hydrogen interstitial in the subsurface region of Mo$_{3}$Si(110) (Si-terminated), least strongly bound atom of the H adlayer (10.3 nm⁻², 7 per cell), lowest-energy site at a depth of 2.15 to 4.3 Å, other adatoms remaining on the surface; RPBE on rescaled rev-vdW-DF2 geometries (remark: the same calculation in rev-vdW-DF2 missed its lab check on pure metals); energy relative to H on the surface: 1.09 eV